Sr3Si4P6 (P21/m) | r²SCAN | ρ_calc: 3.17 g/cm³ | formation energy with respect to competing phases: 3 meV per atom | E_coh: 4.19 eV atom⁻¹
Ag2SiO3 (P212121) | r2SCAN+rVV10 | ρ_calc: 6.11 g/cm³ | formation energy with respect to competing phases: 9 meV per atom | E_coh: 4.88 eV atom⁻¹; vs measured: density 6070 kg/m³, or 6.07 g/cm³ (orthorhombic)
FeSbTe (P21/c), non-spin-polarized | r²SCAN | ρ_calc: 8.29 g/cm³ | E_coh: 3.13 eV atom⁻¹; vs measured: FeSbTe (arsenopyrite type, P21/c): density 7.97 g/cm³ (298 K, X-ray density)
NiPdGe2 (P21/m) | r²SCAN | ρ_calc: 8.74 g/cm³ | formation energy with respect to competing phases: 16 meV per atom | E_coh: 4.45 eV atom⁻¹ | density of states at the Fermi level: 0.35 per eV per atom
Na6TeO6 (P21/c) | r²SCAN | ρ_calc: 3.86 g/cm³ | formation energy with respect to competing phases: 14 meV per atom | E_coh: 3.62 eV atom⁻¹
V4O5(PO4)2 (P1) | r2SCAN+U | ρ_calc: 3.91 g/cm³ | formation energy with respect to competing phases: -4 meV per atom
X2-Sc2SiO5 (C2/c) | r²SCAN | ρ_calc: 3.51 g/cm³ | formation energy with respect to competing phases: 15 meV per atom | E_coh: 6.92 eV atom⁻¹; vs measured: density 3.52 g/cm³ (monoclinic C2/c, single crystal)
tetragonal InTe (I4/mcm) | r2SCAN+rVV10 | ρ_calc: 6.25 g/cm³ | formation energy with respect to competing phases: 67 meV per atom | E_coh: 2.93 eV atom⁻¹ | density of states at the Fermi level: 0.02 per eV per atom; vs measured: density 6.29 g/cm³ (298 K)
Zr3GeO8 (I-42m) | r²SCAN | ρ_calc: 5.97 g/cm³ | formation energy with respect to competing phases: 2 meV per atom | E_coh: 6.91 eV atom⁻¹
Zn2TeO5 (Cmcm) | r²SCAN | ρ_calc: 5.70 g/cm³ | formation energy with respect to competing phases: 46 meV per atom | E_coh: 3.77 eV atom⁻¹
Ba2Ir3O8 (C2/m) | r²SCAN | ρ_calc: 8.24 g/cm³ | E_coh: 5.27 eV atom⁻¹
LiF | r²SCAN | ρ_calc: 2.71 g/cm³ | formation energy with respect to competing phases: -764 meV per atom | E_coh: 4.40 eV atom⁻¹; vs measured: density 2.63 g/cm³ (given as specific gravity), cohesive energy 4.42 eV per atom (NaCl type)
wolframite InTaO4 | r²SCAN | ρ_calc: 8.22 g/cm³ | formation energy with respect to competing phases: -59 meV per atom | E_coh: 6.22 eV atom⁻¹
Sr3Al2Ge2 (Immm) | r²SCAN | ρ_calc: 3.87 g/cm³ | formation energy with respect to competing phases: -55 meV per atom | E_coh: 3.51 eV atom⁻¹ | density of states at the Fermi level: 0.27 per eV per atom
Fe2Al3Si3 (P21/c) | r²SCAN | ρ_calc: 4.43 g/cm³ | formation energy with respect to competing phases: 15 meV per atom | E_coh: 4.48 eV atom⁻¹ | density of states at the Fermi level: 0.24 per eV per atom
V2RuN (P63/mmc) | r²SCAN | ρ_calc: 8.10 g/cm³ | formation energy with respect to competing phases: 48 meV per atom | E_coh: 5.91 eV atom⁻¹ | density of states at the Fermi level: 0.57 per eV per atom
Ba3Nb4O12 (Im-3m) | r²SCAN | ρ_calc: 6.09 g/cm³ | formation energy with respect to competing phases: 11 meV per atom | E_coh: 6.58 eV atom⁻¹ | density of states at the Fermi level: 0.20 per eV per atom
Al5O3N3 (Pmm2) | r²SCAN | ρ_calc: 3.01 g/cm³ | formation energy with respect to competing phases: 117 meV per atom | E_coh: 5.99 eV atom⁻¹
Ag2BeSiS4 (Pc) | r²SCAN | ρ_calc: 4.11 g/cm³ | formation energy with respect to competing phases: 6 meV per atom | E_coh: 3.91 eV atom⁻¹
MnGe (P213) | r²SCAN | ρ_calc: 7.40 g/cm³ | formation energy with respect to competing phases: 88 meV per atom | E_coh: 3.62 eV atom⁻¹ | density of states at the Fermi level: 0.41 per eV per atom
Rh5Ga2As (Pbam) | r²SCAN | ρ_calc: 10.85 g/cm³ | formation energy with respect to competing phases: 12 meV per atom | E_coh: 5.02 eV atom⁻¹ | density of states at the Fermi level: 0.67 per eV per atom
LiCa2Si2 (P4/mbm) | r²SCAN | ρ_calc: 2.01 g/cm³ | formation energy with respect to competing phases: 88 meV per atom | E_coh: 3.45 eV atom⁻¹ | density of states at the Fermi level: 0.29 per eV per atom
Ba3Y2O5F2 (I4/mmm) | r²SCAN | ρ_calc: 5.40 g/cm³ | formation energy with respect to competing phases: 21 meV per atom | E_coh: 6.10 eV atom⁻¹
Nb2SbO6F (Imma) | r²SCAN | ρ_calc: 4.97 g/cm³ | formation energy with respect to competing phases: 180 meV per atom | E_coh: 5.75 eV atom⁻¹